{"compound": "tetragonal Fe4Pt5Ni4", "space_group": "I4/m, No. 87", "system": "(101) face, 3.4 Å thick film", "method": "DFT (PBEsol)", "net spin moment [μ_B/atom]": 1.41}
{"compound": "monoclinic Sc2Fe2CSn2", "space_group": "C2/m, No. 12", "system": "(010) face, 5.1 Å thick film", "method": "HSE06 hybrid DFT", "net spin moment [μ_B/atom]": 0.63}
{"compound": "AuAg2In", "space_group": "I4/mmm", "system": "neutral Ag vacancy, 36-atom cell, from the pure elements", "method": "MACE-MPA-0 (machine-learned potential)", "formation energy [eV]": 0.38}
{"compound": "tetragonal TiMoAl6", "space_group": "P4/mmm, No. 123", "system": "neutral antisite Al on the Mo sublattice, 32 atoms per supercell", "method": "r2SCAN meta-GGA", "mean outward NN displacement Δr around the defect [Å]": 0.012, "maximum host-atom displacement [Å]": 0.047}
{"compound": "hexagonal Ta3GaC2", "space_group": "P6_3/mmc, No. 194", "system": "neutral Ga monovacancy, 48 atoms per supercell", "method": "HSE06 hybrid DFT", "average DOS within approximately ±0.4 eV of the Fermi level [states/eV per atom]": 0.259}
{"compound": "tetragonal Fe6CoPt", "space_group": "P4/mmm, No. 123", "method": "PET-OMat-S (machine-learned potential)", "E_f [eV/atom]": -0.06}
{"compound": "Hg3InGa2Te3I3", "space_group": "P31m", "method": "DFT-LDA", "remark": "doubtful", "effective mass of electrons [m0]": 0.11}
{"compound": "monoclinic BiTe2", "space_group": "C2/m, No. 12", "system": "ultrathin sheet, thickness of 2 layers", "method": "TM", "EA [eV]": 3.86}
{"compound": "tetragonal FeIr2Rh", "space_group": "I4/mmm, No. 139", "system": "(100) face, 5.7 Å thick film", "method": "HSE03", "average DOS within approximately ±0.2 eV of the Fermi level [states/eV per atom]": 0.840, "spin polarisation near the Fermi level [%]": 2.38, "largest single-site spin moment (m_max) [μB]": 3.667}
{"compound": "Zr3W3N4", "space_group": "C2", "method": "HSE12s", "average DOS within approximately ±0.2 eV of the Fermi level [states/eV per atom]": 0.363}
{"compound": "tetragonal BaIn4Ge2", "space_group": "P4_2/mnm, No. 136", "system": "Si substitutional on Ge, 1 out of 8", "method": "HSE12", "average DOS within approximately ±0.4 eV of the Fermi level [states/eV per atom]": 0.397}
{"compound": "orthorhombic Ti3Ta", "space_group": "Imm2, No. 44", "system": "(100) face, 8.4 Å thick film", "method": "rev-vdW-DF2", "remark": "doubtful: it includes the strain energy of another functional's geometry", "surface energy [J m⁻²]": 2.23}
{"compound": "BaCuGa2", "space_group": "Cmcm", "method": "MACE-MPA-0 (machine-learned potential)", "Hill shear modulus [GPa]": 18.44, "modulus of elasticity (Hill average) [GPa]": 47.75, "Poisson's ratio (Hill)": 0.295, "polycrystalline longitudinal sound velocity [km/s]": 3.240, "speed of sound (shear waves, polycrystal) [km/s]": 1.748, "ΘD (elastic) [K]": 203.1}
{"compound": "PbO2", "space_group": "Pnma", "system": "(100) surface, 8.1 Å film", "measured": "bulk PbO2 (β, P42/mnm): optical gap = 1.7 eV", "method": "HSEsol+SOC", "calculated energy gap [eV]": 0.79}
{"compound": "monoclinic Ag2Al", "space_group": "Cm, No. 8", "method": "r2SCAN meta-GGA", "a-axis lattice constant [Å]": 10.40, "b [Å]": 2.914, "cell parameter along the c axis [Å]": 6.743}
{"compound": "hexagonal U2Co3Si", "space_group": "P6_3/mmc, No. 194", "method": "r2SCAN meta-GGA", "average DOS within approximately ±0.4 eV of the Fermi level [states/eV per atom]": 0.933, "spin polarisation near the Fermi level [%]": 22.87, "largest single-site spin moment (m_max) [μB]": 1.128}